First-principles data

BEEF-vdW gives a (101) film of Mg2Pt4Pd2B (about 9 Å thick ({111} on the underlying cubic axes), with Ag for the outermost Mg) a work function φ of 5.31 eV.
AM05 predicts that a neutral S vacancy in a sheet of Hf3S3Se2Te (36-atom cell) has a work function φ of 4.66 eV.
r2SCAN meta-GGA gives a (001)-oriented surface of β-platinic oxide (6.3 Å film) a work function φ of 5.76 eV.
DFT (PBEsol) predicts that a (10-10)-oriented surface of trigonal intermetallic Mg7In2 [P-31m] (9.5 Å film) has a work function φ of 3.64 eV.
MS0 predicts that a (101)-oriented surface of tetragonal intermetallic Ca3Ag2 [P4/mbm] (11.4 Å film) has a work function φ of 2.94 eV.
DFT (PBEsol) gives a (11-20)-oriented surface of rhombohedral intermetallic RhCo5Ni [R3m] (6.3 Å film) a work function φ of 4.58 eV.
BEEF-vdW gives the (0001) surface of Cu3Si [P63/mmc] (8.1 Å film) (remark: doubtful) a work function φ of 4.93 eV.
optPBE-vdW gives a (010)-oriented surface of monoclinic SrMg3SnN4 (strontium magnesium tin nitride) [Cm] (5.2 Å film) (remark: doubtful) a work function φ of 4.05 eV.
OFR2 predicts that the (110) surface of AgSnBi [I4mm] (11.9 Å film) has a work function φ of 4.04 eV.
r2SCAN meta-GGA gives a (010)-oriented surface of monoclinic Sc2CuGe2 (scandium copper germanide) [C2/m] (6.0 Å film) a work function φ of 3.95 eV.
r2SCAN meta-GGA predicts that a (100)-oriented surface of tetragonal BaMnPF [P4/nmm] (7.9 Å film) has a work function φ of 2.84 eV.
r2SCAN meta-GGA gives a (101)-oriented surface of tetragonal intermetallic TaCu5 [P4/mmm] (5.2 Å film) a work function φ of 4.57 eV.
r2SCAN+SOC gives a (101)-oriented surface of tetragonal intermetallic Ta4Pt5Zn [P4/mmm] (8.3 Å film) a work function φ of 4.54 eV.
MGGAC gives a (110)-oriented surface of tetragonal intermetallic NbRu5Al4 [P4/mmm] (8.6 Å film) a work function φ of 4.73 eV.
BEEF-vdW gives a (100)-oriented surface of orthorhombic intermetallic La3Cu [Pnma] (3.5 Å film) a work function φ of 2.94 eV.
DFT (PBEsol) gives a (10-10)-oriented surface of rhombohedral intermetallic LaIr2PdAl4 [R-3m] (4.9 Å film) a work function φ of 3.83 eV.
HSE06 hybrid DFT predicts that a (100)-oriented surface of tetragonal intermetallic MoIr8 [I4/mmm] (16.3 Å film) has a work function φ of 4.71 eV.
DFT-LDA gives the (10-10) surface of TlAlMo2O8 [P-3m1] (4.8 Å film) a work function φ of 4.91 eV.
r2SCAN+D3(BJ) gives a (100)-oriented surface of tetragonal CaIn2Ir4Ge4 (calcium indium iridium germanide) [I-42m] (10.3 Å film) a work function φ of 4.61 eV.
r2SCAN+SOC predicts that a (100)-oriented surface of tetragonal SrRuSi3 (strontium ruthenium silicide) [I4mm] (6.3 Å film) has a work function φ of 3.67 eV.
DFT (PBEsol) gives a (0001)-oriented surface of rhombohedral intermetallic Ti2Pt3Zn2 [R-3m] (19.9 Å film) a work function φ of 4.50 eV.
DFT (PBEsol) gives a (100) film of AgCu4Al2 (about 8 Å thick (on the ordered crystal's own axes), with Rh for the outermost Ag) a work function φ of 4.42 eV.
r2SCAN+rVV10 gives a (100)-oriented surface of tetragonal Nb2MnSi2 (niobium manganese silicide) [P4/mbm] (9.5 Å film) (remark: not the ground state) a work function φ of 3.93 eV.
optB86b-vdW gives a (11-20)-oriented surface of hexagonal intermetallic Pt2SnBi [P-6m2] (4.2 Å film) (remark: doubtful) a work function φ of 4.21 eV.